Formula & Space group & Case & Functional & Result \\
\hline
iron diarsenide & Pnnm & lattice fixed to that of RuAs$_2$ & GGA-PBEsol & mean distance to the nearest neighbour 2.433 Å; mean distance from the Fe site to its 6 nearest neighbours 2.435 Å \\
tungsten disulfide & - & sheet, uniaxially strained by +3% along a shortest lattice vector & GGA-PBE & mean distance to the nearest neighbour 2.411 Å; height between the outermost atoms 3.117 Å; shortest distance from S to its first shell of neighbours 2.411 Å; longest distance from S to its first shell of neighbours 2.436 Å; transverse strain in the plane -0.677 % \\
Al$_5$NiPt$_4$ & P3m1 & lattice fixed to that of Pt$_4$NiSi$_5$ & GGA-PBE & mean distance to the nearest neighbour 2.476 Å; mean distance from the Al site to its first shell of neighbours 2.549 Å \\
GdCuSb2 & P4/nmm & -1.5% biaxial strain in the (100) plane, other dimensions held & GGA-PBE & mean distance to the nearest neighbour 2.879 Å; shortest distance from Gd to its first shell of neighbours 3.162 Å; longest distance from Gd to its first shell of neighbours 3.276 Å \\
Mg2GeSiN4 & Pc & +1.6% uniaxial strain along [100], other dimensions held & GGA-PBEsol & mean distance to the nearest neighbour 1.867 Å; shortest distance from N to its first shell of neighbours 1.756 Å; longest distance from N to its first shell of neighbours 2.127 Å \\
PtPdSi$_2$ & P2$_1$/m & lattice fixed to that of PdNiSi$_2$ & GGA-PBE & mean distance to the nearest neighbour 2.394 Å; mean distance from the Pt site to its 6 nearest neighbours 2.454 Å \\
Ga8P7Sb & Cm & +4.5% uniaxial strain along [010], other dimensions held & GGA-PBE & mean distance to the nearest neighbour 2.417 Å; shortest distance from P to its first shell of neighbours 2.357 Å; longest distance from P to its first shell of neighbours 2.479 Å \\
Ru$_6$NbTa & P4/mmm & uniaxial [100] strain of +1.5%, laterally clamped & r²SCAN & mean distance to the nearest neighbour 2.738 Å; shortest distance from Ru to its first shell of neighbours 2.737 Å; longest distance from Ru to its first shell of neighbours 2.766 Å \\
gallium arsenide & P6$_3$mc & lattice fixed to that of GaP & GGA-PBE & mean distance to the nearest neighbour 2.382 Å; mean distance from the As site to its 4 nearest neighbours 2.384 Å \\
SnSi3 & Pmn21 & +5.4% shear strain between [010] and [100] & r²SCAN & mean distance to the nearest neighbour 2.404 Å; shortest distance from Si to its first shell of neighbours 2.347 Å; longest distance from Si to its first shell of neighbours 2.606 Å \\
AlZnEuP$_2$ & P2$_1$/m & uniaxial [010] strain of +2.25%, laterally clamped & GGA-PBE & mean distance to the nearest neighbour 2.535 Å; shortest distance from Zn to its first shell of neighbours 2.479 Å; longest distance from Zn to its first shell of neighbours 2.570 Å \\
In$_2$WB$_2$ & Imm2 & under +2.25% shear between [100] and [010] & GGA-PBEsol & mean distance to the nearest neighbour 2.104 Å; shortest distance from B to its first shell of neighbours 1.718 Å; longest distance from B to its first shell of neighbours 1.718 Å \\
α-lithium aluminate & - & ε$_{biax}$ = +2.4% in the (0001) plane, all other strains zero & GGA-PBEsol & mean distance to the nearest neighbour 1.991 Å; shortest distance from Li to its first shell of neighbours 2.140 Å; longest distance from Li to its first shell of neighbours 2.140 Å \\
WMoP2I2 & P-6m2, #187 & at the lattice parameters of WMoAs2I2 & rev-vdW-DF2 & mean distance to the nearest neighbour 2.640 Å; mean distance from the P site to its 3 nearest neighbours 2.454 Å \\
Al$_4$P$_2$AsSb & Pmm2 & lattice fixed to that of Ga$_4$P$_2$AsSb & GGA-PBE & mean distance to the nearest neighbour 2.464 Å; mean distance from the Al site to its 4 nearest neighbours 2.490 Å \\
GeSb2Se4 & - & sheet, -0.75% biaxial strain in its plane & rev-vdW-DF2 & mean distance to the nearest neighbour 2.778 Å; height between the outermost atoms 10.60 Å; shortest distance from Sb to its first shell of neighbours 2.790 Å; longest distance from Sb to its first shell of neighbours 2.992 Å \\